{"formula": "TaNb3Si2C6", "sg": "P3m1", "xc": "DFT (PBE)", "E_form [eV/atom]": 0.00}
{"formula": "rhombohedral intermetallic NbTiAl10", "sg": "R-3, #148", "xc": "TPSS", "remark": "doubtful: it includes the strain energy of another functional's geometry", "E_form [eV/atom]": -0.23}
{"formula": "trigonal AlGa2P2Sb", "sg": "P3m1, #156", "xc": "DFT (PBE)", "E_form [eV/atom]": -0.33}
{"formula": "Eu4Sn2Si3Ge", "sg": "Amm2", "xc": "PBE+U", "E_form [eV/atom]": -0.49}